Calculated properties

## Sn_5 on clean Si(100)-p(2×2) with buckled dimers, lowest-energy structure found, unreacted with the surface
r2SCAN+rVV10 results
remark: this method missed its lab check; may include a change of the surface itself; the flat form isn't level
per-atom dissociation energy of the supported cluster into isolated adatoms: 0.37 eV
energy cost of splitting off one atom as an isolated adatom: 0.68 eV

## a 3-atom Ir cluster on α-cristobalite SiO2(101) with 4.9 single silanols per nm², lowest form found, unreacted with the surface
r2SCAN+rVV10 results
remark: this method missed its lab check; may include a change of the surface itself; rests on an intact structure that is metastable against reacting with the surface
per-atom dissociation energy of the supported cluster into isolated adatoms: 2.17 eV
energy cost of splitting off one atom as an isolated adatom: 3.43 eV